Computed values

| Crystal | Space group | Case | Theory | Remark | Phonon mean free path (below which 50% of the heat is carried) [nm] |
|---|---|---|---|---|---|
| ZnInGaO4 (zinc indium gallium oxide) | R3m | Co substitutional on Ga (Co(Ga)), ordered structure, neutral defect with 2 unpaired electrons, defect concentration 1×10²⁰ cm⁻³, T = 300 K, RTA | r2SCAN + T-matrix and Boltzmann transport | this method missed its lab check; leaves out scattering by the defect's spin or reorientation; the real, disordered material conducts heat much less well | 160 |